Computed values

Ti2WS2Se4 in P3m1
functional: GFN1-xTB (tight binding)
remark: doubtful: it relaxed to a cell whose proportions differ from the given one's by over 8%
computed band gap: 0.0 eV

C14H8Se2 in P21/c
functional: GW (G₀W₀@PBE)
computed band gap: 4.2 eV

Y2SiCrO8 in I-4, under 2 GPa
functional: revPBE0
computed band gap: 2.8 eV

MgCdHg2Se4 in P3m1
functional: PBEsol0
computed band gap: 1.1 eV

Ta2Mn4FeIr in Pm
functional: HSE
remark: not the ground state
computed band gap: 0.0 eV

TiCo2Al5 in I4/mmm
functional: HSE12
computed band gap: 0.0 eV

Na6Si2O7 in P2/c, under biaxial strain of +2% in the (001) plane, other dimensions fixed
functional: HSE
computed band gap: 4.8 eV

HgSe in P63/mmc
functional: r²SCAN
computed band gap: 0.0 eV
experimental value: HgSe (F-43m): band gap 0.0 eV (zero-gap material)

Ba2MnB2O6 in R-3m
functional: HSE
remark: not the ground state
computed band gap: 4.9 eV

Na2AlNiO4 in P2/m, under 6 GPa
functional: HSE
remark: not the ground state
computed band gap: 1.4 eV

C4H8N10O8 in P-1, +1.6% biaxial strain in the (010) plane, other dimensions held
functional: ωB97X
computed band gap: 8.6 eV

Ru2P2SeS in P-1, P-1 chemical order, 57% hetero-pairs
functional: M06-HF
computed band gap: 5.6 eV

La2NiVO6 in R-3
functional: HSEsol
remark: not the ground state
computed band gap: 2.6 eV

Pt4Rh in I4/m
functional: vdW-DF-cx
computed band gap: 0.0 eV

Cd4SSe3 in Cmmm
functional: HSE
computed band gap: 0.5 eV

AuZnInSe3 in Cm, P1 chemical order, 57% hetero-pairs
functional: GGA-PBEsol
computed band gap: 0.6 eV

Pt2Ni2Ru3Rh in I4mm
functional: r²SCAN
computed band gap: 0.0 eV

Sc3CrN in Pm-3m
functional: HSE
remark: not the ground state
computed band gap: 0.0 eV

D0a MoNi3, (010) biaxial strain, ε = +2.4%
functional: HSE
computed band gap: 0.0 eV

C2HCl5 in Pnma, under 0.5 GPa
functional: LC-ωPBE
computed band gap: 12.3 eV

NbPt2Al in Fm-3m
functional: HSE
computed band gap: 0.0 eV

Y2ScInN4 in Cmmm
functional: HSE
computed band gap: 1.9 eV

Ca2CrSbO6 in C2/m
functional: PBEsol+DMFT
computed band gap: 2.4 eV

CaSb4 in P21/c
functional: HSE
computed band gap: 1.0 eV

MgHg2S3 in Cm
functional: M06-HF
computed band gap: 6.0 eV

HfIrFeB2 in I-4m2
functional: HSE
computed band gap: 0.0 eV

double perovskite NaLa2TaO6
functional: M06-HF
computed band gap: 12.7 eV

Ga2Te2ClBr in Cm, at the lattice parameters of Al2Te2ClBr
functional: LDA
computed band gap: 1.2 eV

Zr2Nb3CrN6 in P3m1, ferromagnetic
functional: WC
computed band gap: 0.0 eV

Ca3ZnO in Pm-3m, under biaxial strain of +2% in the (110) plane, other dimensions fixed
functional: AM05
computed band gap: 0.0 eV

C20H8Br2Mn2O8S2 in P-1
functional: DD-RSH-CAM+SOC
computed band gap: 4.7 eV

Zr2Se3Te in P-6m2
functional: LDA
computed band gap: 0.0 eV